Computed values

formula	symmetry	system	method	result
orthorhombic TiSi	Cmmm	neutral Ti vacancy (V(Ti)), Si-rich environment, 32 atoms per supercell	RPBE	formation energy E_f 0.6 eV
CsBaI3	Pnma	(010) surface, 5.2 Å film	DFT-PBEsol	surface energy γ 0.1 J/m^2